- Mo((CH3)3CN)2Cl2 adsorbed on Mo(110) precovered with 14.3 Zn per nm², 1.75 nm² cell: rev-vdW-DF2 (remark: an adsorbed state may be short-lived) d(Mo_ads–Zn_surf), shortest 2.60 angstrom, d(N_ads–Zn_surf), shortest 2.15 angstrom, d(Cl_ads–Zn_surf), shortest 2.32 angstrom, longest intra-adsorbate C-C bond length 1.54 angstrom, maximum Mo-N bond length within the adsorbate 1.83 angstrom, maximum C-N bond length within the adsorbate 1.48 angstrom